Simulation summary

[r2SCAN molecular dynamics] Ru(0001), with a quarter layer of O in hcp hollows (2×2), recoil ejection of Ru from the surface, single MD trajectory, 8.108 eV outward normal recoil of Ru (9 Ru-Ru surface bonds, depth 1.23 Å below the top atom), cell area 1.01 nm², 0 K: vertical rise Δz of Ru at 14.69 fs = 0.56 Å, vertical rise Δz of Ru at 27.32 fs = 1.01 Å, vertical rise Δz of Ru at 43.9 fs = 1.54 Å, vertical rise Δz of Ru at 61.88 fs = 2.04 Å, vertical rise Δz of Ru at 82.88 fs = 2.53 Å, vertical rise Δz of Ru at 109.87 fs = 3.03 Å